Computed values

Al$_{2}$VO$_{5}$ in Cmcm, start: r²SCAN+U; G0W0 from r2SCAN+U; G0W0(r2SCAN+U) quasiparticle gap: 1.91 eV; smallest same-spin direct gap from G0W0 on top of r²SCAN+U: 1.92 eV; conduction band edge spin splitting (G0W0 on r2SCAN+U): 0.72 eV; VBM spin splitting from G0W0 with an r2SCAN+U starting point: 2.29 eV